Computed values

Sn2CTe6 (space group C222); PBEsol+D3(BJ); formation energy: 0.63 eV/atom
strontium cadmium arsenide SrCd2As2 (space group P-3m1), on the lattice of SrCu2As2; HSE06 hybrid DFT; computed smallest direct gap: 0.957 eV
InGaSSe, sheet, -0.75% biaxial strain in its plane; DFT (PBEsol); lowest optical phonon at the zone centre (negative if imaginary): 51.11 cm⁻¹
Nb2CSi (space group R-3m), on the lattice of Mo2CSi; DFT-LDA; density of states within about 0.2 eV of the Fermi level: 0.663 states/eV per atom; mean Fermi velocity: 4.971 10⁵ m/s
titanium tungsten nitride TiWN2 (space group R-3m); DFT (PBEsol); volume: 9.7 Å³/atom
L12-ordered CuAu3; DFT (PBEsol); bulk modulus: 173 GPa
yttrium tantalum niobium oxide Y2TaNbO8 (space group P-4m2), -1.5% biaxial strain in the (100) plane, other dimensions held; DFT (PBEsol) (remark: doubtful); energy relative to the unstrained cell: 9.058 meV/atom
Ga4Al2P5Sb (space group Cm), -0.8% biaxial strain in the (010) plane; DFT (PBEsol); longest distance from P to its first shell of neighbours: 2.399 Å; strain normal to the (010) plane: 0.484 %
wurtzite BeTe, -1.5% biaxial strain in the (0001) plane; DFT (PBE); volume: 22.1 Å³/atom
lithium nickel tin oxide Li2Ni2SnO6 (space group Cmce); PBE+U; volume: 10.8 Å³/atom
Fe-Co-Pt compound Fe2Co3Pt3 (space group R-3m); PW91; net magnetic moment: 1.54 μB/atom
Ru-Cu compound RuCu (space group R-3m); DFT (PBEsol); density: 10.86 g/cm³; mean distance to the nearest neighbour: 2.611 Å; lattice constant a: 2.611 Å; lattice constant c: 12.79 Å; shortest distance from Ru to another atom: 2.611 Å